Al/Hf(0001) (single adatom, B step, triangular microfacet) was studied in transition-state theory on r2SCAN+rVV10 with PBEsol's prefactor (remark: this method missed its lab check on barriers; the slab's magnetism may be an artefact), where its rate per path of descending the step by a hop (25 °C) equals 4.4e-05 s⁻¹, its rate per path of descending the step by a hop (100 °C) equals 0.11 s⁻¹, its rate per path of descending the step by a hop (250 °C) equals 870 s⁻¹ and its rate per path of descending the step by a hop (400 °C) equals 120000 s⁻¹.
the reaction Al(CH3CH(CH2)CH3)2(EtCp)* → Al(CH3CH(CH2)CH3)(EtCp)* + CH3CH(CH2)CH3* on Al-terminated Ni2Al3(10-11) was studied in r2SCAN+rVV10//rev-vdW-DF2 (remark: the same calculation in rev-vdW-DF2 missed its lab check; the barrier may be too low, as DFT didn't follow the whole path), where its energy of the transition state relative to the gas-phase reactant equals -1.65 eV.
Within r2SCAN+rVV10//rev-vdW-DF2, the reaction AlH2Cl* → AlHCl* + H* on Al-terminated NiAl(100) (remark: the same calculation in rev-vdW-DF2 missed its lab check) is found to have an activation barrier from the adsorbed reactant of 0.49 eV and an energy of the transition state relative to the gas-phase reactant of -2.49 eV.
The oxygen–silicon complex (O_C–Si_C) in 4H-CSi (4H polytype, charge +1, spin 1/2, on the hexagonal site of C and the quasi-cubic site of C, about Cs symmetry, nucleus: Si with 4 C at 1.88 to 1.89 Å, 2.94 Å from the atom with the most spin) was studied in hybrid DFT (HSE06) (remark: this charge is never the stable one; the isotropic part lacks core polarization), where its isotropic ²⁹Si hyperfine coupling a equals -27.9 MHz and its axial ²⁹Si hyperfine coupling b (A∥ = a + 2b) equals -2.31 MHz.
a shorted capacitor of tetragonal (P42/nmc) Hf0.5Zr0.5O2 (100) between Ir(110) electrodes (8 cation planes thick, ordered alloy, clamped to the polar phase's lattice, pseudocubic indices, fourfold axis in the plane along the polar phase's long axis, fcc Ir strained to fit the film, abrupt single-domain model, at the wider of its two interfaces) was studied in r2SCAN+rVV10 (remark: not checked against measurements; the film reconstructed here), where its areal density of contacts from the film's Hf to the electrode's Ir equals 7.6 per nm², its shortest length of contacts from the film's Hf to the electrode's Ir equals 2.86 Å and its mean length of contacts from the film's Hf to the electrode's Ir equals 3.19 Å.
Within r2SCAN+rVV10, a free-standing GeO2(110) thin film (rutile, P42/mnm, 6 cation layers) (2×1 cell, bare, 2 Y on Ge sites and 1 O vacancy per 36 Å² cell, dopants in the outermost cation layer) (remark: not checked against measurements) is found to have a solution energy (taking up bixbyite Y2O3 and giving off rutile GeO2) of -0.042 eV per Y and a change on doping in the vacuum-level step (face near the dopants minus far face) of -0.60 eV.
Within HSE06 on r2SCAN geometries, Bi-doped AlN (P63mc, 2.78% of N sites substituted, 1.3×10²¹ cm⁻³) (periodic charge-neutral doping, pristine r2SCAN lattice constants, SOC not included) (remark: not checked against measurements) is found to have a calculated mean energy of the lowest impurity band in the gap (above the valence band edge) of 1.97 eV, a calculated bottom of the lowest impurity band in the gap (above the valence band edge) of 1.83 eV, a calculated top of the lowest impurity band in the gap (above the valence band edge) of 2.50 eV, a filling of the lowest impurity band in the gap of 100 %, a share on Bi of the lowest impurity band in the gap of 46 % and a share on Bi's neighbors of the lowest impurity band in the gap of 14 %.
Within rev-vdW-DF2, the reaction Si3H8* → SiH3SiH2* + SiH3* on Si-terminated IrSi(011) (axes b < a < c) precovered with 4.4 PF3 per nm² (1.57 nm² cell) (remark: further bonds break past the saddle) is found to have a Si-Si distance in the transition state (breaking bond) of 2.55 Å, a magnitude of the transition state's imaginary frequency (rigid slab) of 180 cm-1, a net Bader charge on the adsorbate in the transition state of 0.16 e and a zero-point correction to the forward barrier of 0.00 eV.
Within rev-vdW-DF2//r2SCAN+rVV10, the reaction H* + H* → H2(g) (recombinative desorption) at two bonded surface atoms (Al-H and As-H) on otherwise bare GaAs(110) (1.35 nm² supercell) (remark: not checked against measurements) is found to have a reaction energy (to the separated products) of 0.17 eV, a reaction energy (to the adsorbed products, before desorption) of 0.11 eV and a desorption energy of the gaseous product of 0.06 eV.
the intermediate in the aqueous oxidation of the Si-Si bond of SiHF-Si on an edge of a ten-atom cage cut from silicon and capped with H, as on a (100) face (a cluster model of silicon) by H2O2 with HF (3 further explicit waters, etchant at 1 mol/L, its parts already together, multistep oxidation; at this point: adduct) was studied in B3LYP-D4/C-PCM, where its Si-Si distance (bond to the leaving group) equals 2.367 Å, its Si-O distance (new bond) equals 1.953 Å and its angle between the new bond and the bond to the leaving group equals 85 degrees.
Within r2SCAN+rVV10//rev-vdW-DF2, SiHI3* → SiHI2* + I* on Si-terminated HfSi(210) (b < c < a) (remark: not checked against measurements; an adsorbate has partly split) is found to have a reaction energy (each species adsorbed separately) of -0.88 eV.
Within DFT (r2SCAN), IrAl(110)/SiO2(0001) coincidence interface (α-quartz, O-terminated), Si on Ir site (optimal segregation site, A = 1.27 nm² per solute, coincidence lattice of 10:6 surface meshes, azimuthal rotation 0°, SiO2 strained by 1.4% and -0.6%) (remark: an idealized interface, with no sites tried inside the SiO2; the partner has distorted; the host has moments that may be an artifact) is found to have a shortest Si-Ir distance from the solute of 2.50 Å, a shortest Si-Al distance from the solute of 2.94 Å, a Bader charge of the Si solute of 0.84 e and a Voronoi volume of the Si solute of 16.9 Å³.
The band of the C-H stretch of CH bonded to two C and Ru (4 modes per cell) at the reacting site before the step C5H5* → C5H4* + H* (earlier: Cp is adsorbed alone) on Ru(0001) (clean) (1.0 nm² surface cell) was studied in r2SCAN+rVV10 (remark: such values missed their lab check in r2SCAN+rVV10), where its harmonic wavenumber (intensity-weighted mean) equals 3158 cm-1, its anharmonic wavenumber (Morse estimate) equals 3028 cm-1 and its harmonic wavenumber with D in place of H equals 2335 cm-1.
An O atom (bonded to 3 Ga; 3.16 Å from the defect) at an O vacancy (charge 0; the missing O was bonded to 3 Ga; nearest metals Ga at 1.4 Å, Ga at 1.8 Å, Ga at 2.2 Å, Ga at 3.4 Å and Ga at 3.4 Å) in amorphous oxide of In and Ga in the atomic ratio 1:5 was studied in HSE06 on r2SCAN geometries (remark: such values missed their lab check; a learned potential made the glass), where its quadrupole coupling C_Q of ¹⁷O equals 4.14 MHz.
oxygen vacancy near the Al2SiO5/GaN(0001) interface (4.0 Å into the amorphous Al2SiO5 from interface 1, the Ga face, (0001), of GaN against Al2SiO5, at a site bonded to 2 Al + 1 Si, Fermi level at the VBM of GaN, against O2 molecules) was studied in HISS (remark: one site in one model; a nearby site is lower; a lower state of another sort isn't counted; includes a wider rearrangement of the stack; not checked against measurements), where its formation energy (charge +1) equals 3.87 eV.
Chlorine trapped by the titanium vacancy in tetragonal titanium nitride (Ti2N) (P4_2/mnm, no. 136) (Cl adjacent to 5 Ti and 4 N) was studied in DFT (r2SCAN), where its vibrational energy ħω of Cl in the fixed host (lowest of three modes) equals 28 meV, its vibrational energy ħω of Cl in the fixed host (middle of three modes) equals 36 meV and its vibrational energy ħω of Cl in the fixed host (highest of three modes) equals 43 meV.
The arsenic–zirconium complex (As_Si–Zr_Si) in α-quartz O2Si (total spin moment of 1 μB in the 0 charge state and 0 μB in the -1 charge state) was studied in DFT (r2SCAN) (remark: one charge is never the lowest (negative U); from an extrapolated curve; such barriers missed their lab check, and real ones can be far lower), where its classical capture barrier from the configuration-coordinate curves (hole capture at charge -1) equals 0.51 eV.
An O atom (neighbours Zn at 1.91 Å (which has 4 O), Ga at 1.91 Å (4 O), Zn at 1.96 Å (4 O), In at 2.26 Å (6 O); 2.78 Å from the defect) at an O vacancy (charge 0; the missing O was bonded to 2 In and 1 Zn; nearest metals In at 2.0 Å, Zn at 2.3 Å, In at 2.6 Å, Zn at 2.6 Å and In at 3.0 Å) in amorphous In-Ga-Zn oxide (In:Ga:Zn = 2:1:3) was studied in LAK on r2SCAN geometries (remark: such values missed their lab check; a learned potential made the glass; it may ionize in a larger cell), where its quadrupole coupling C_Q of ¹⁷O equals -2.17 MHz and its field-gradient asymmetry η equals 0.61.
Within DFT (r2SCAN), brittle cleavage parallel to the (110) crystallographic plane of tetragonal Cu-Au compound CuAu (P4/mmm, no. 123) (L1_0 phase, Cu/Au terminations, interlayer spacing of 1.42 Å at the cleavage plane) is found to have a rigid separation energy (at a rigid opening of 1.05 Å) of 1.457 J/m², a rigid separation energy (at a rigid opening of 1.4 Å) of 1.914 J/m², a rigid separation energy (at a rigid opening of 1.9 Å) of 2.364 J/m², a rigid separation energy (at a rigid opening of 2.6 Å) of 2.694 J/m², a rigid separation energy (at a rigid opening of 3.6 Å) of 2.858 J/m² and a rigid separation energy (rigidly separated, far apart) of 2.920 J/m².
an unsupported (0001) nanosheet of 7 cation layers taken from the wurtzite polymorph of AlN (P6_3mc) (2×2 cell (33 Å²), OH⁻ on the +P face and H⁺ on the −P face, 3 each, 1 La-for-Al substitution(s) in the outermost cation layer at the +P surface) was studied in one-shot HSE06 on r2SCAN+rVV10 orbitals and geometries (remark: not checked against measurements; includes a lasting rearrangement of the host; sensitive to the arrangement of H; the k-mesh can miss a band edge), where its ionisation energy (polarization's positive face) equals 5.22 eV, its ionisation energy (polarization's negative face) equals 4.11 eV, its electron affinity (polarization's positive face) equals 1.93 eV, its electron affinity (polarization's negative face) equals 0.82 eV and its calculated band gap (counting any surface states) equals 3.30 eV.
A C atom (bonded to 3 H and C; one of 3 alike) of intact adsorbed tBuOH on Si-terminated bare CoSi2(111) surface (outermost trilayer Si-Co-Si) (coverage 0.91 × 10¹⁴ cm⁻²) was studied in r2SCAN ΔSCF on r2SCAN+rVV10 geometries (remark: its lab check passed, but had no case like this; the hole is probably overscreened in this small cell), where its core-level C 1s binding energy (from the Fermi level, calibrated to one measured line) equals 285.11 eV.
the reaction SiH2Cl2* → SiH2Cl* + Cl* on Ni-terminated δ-Ni2Si(100) (axes b < a < c) precovered with 2.9 PF3 per nm² (supercell area of 1.05 nm²) was studied in rev-vdW-DF2 (remark: not checked against measurements; the layer rearranges into a higher form than its reference, and a lower one may exist; it may split as it lands), where its reaction energy (each species adsorbed separately) equals -0.55 eV.
Within r2SCAN+rVV10, Hf0.5Zr0.5O2 with the monoclinic P21/c structure and dual cation substitution by Ga (3.12%) and P (3.12%) (stress-free, Hf15Zr15GaPO64 SQS supercell, one configuration) is found to have a monoclinic angle of 99.6 degrees and a volume per cation site of 34.74 Å³.
The reaction Hf(acac)2* + F* + Hacac(g) → Hf(acac)3* + HF(g) at a top Hf atom (originally bonded to 6 F) on amorphous-state HfOF2 (1.39 nm² supercell) was studied in RPBE//r2SCAN+rVV10 (remark: not checked against measurements; a state may be metastable; crowded by its periodic images; one site of one small amorphous model), where its reaction energy of the ligand's uptake equals 1.51 eV.